Calculations on cubic BaFeO3 [Pm-3m] with rVV10+U (remark: without LO-TO splitting) yield a highest Γ-point phonon frequency of 420 cm-1.